{"formula": "NiRu", "sg": "R-3m, no. 166", "xc": "DFT-PBEsol", "DOS within ~0.2 eV of E_F [states/eV per atom]": 1.324, "average electron speed at the Fermi level [10⁵ m/s]": 3.621}
{"formula": "Ti4C3N", "sg": "R-3m", "xc": "DFT-PBE", "DOS within ~0.2 eV of E_F [states/eV per atom]": 0.204}
{"formula": "hcp Sc", "sg": "P63/mmc", "case": "(0001) surface, 5.1 Å film", "xc": "DFT-PBE", "DOS within ~0.2 eV of E_F [states/eV per atom]": 2.965}
{"formula": "RuMoN2 (11-20)", "sg": "P63/mmc, no. 194", "case": "film thickness 4.3 Å", "xc": "DFT-PBEsol", "DOS within ~0.2 eV of E_F [states/eV per atom]": 0.789}
{"formula": "rutile VO2", "sg": "P42/mnm", "case": "(100) surface, 11.3 Å film", "xc": "DFT-r2SCAN", "DOS within ~0.2 eV of E_F [states/eV per atom]": 0.330, "DOS spin polarization near E_F [%]": 100, "highest spin magnetic moment among all atomic sites [μB]": 1.351}
{"formula": "W2Ta (001)", "sg": "Fmmm, no. 69", "case": "film thickness 13.6 Å", "xc": "optB86b-vdW", "DOS within ~0.2 eV of E_F [states/eV per atom]": 0.630}
{"formula": "GaSb", "sg": "I-4m2", "case": "(100) surface, 21.8 Å film", "xc": "DFT (LDA)", "remark": "doubtful", "DOS within ~0.2 eV of E_F [states/eV per atom]": 0.372}
{"formula": "MoTa (100)", "sg": "Cmmm, no. 65", "case": "film thickness 11.2 Å", "xc": "DFT-PBE", "DOS within ~0.2 eV of E_F [states/eV per atom]": 1.154}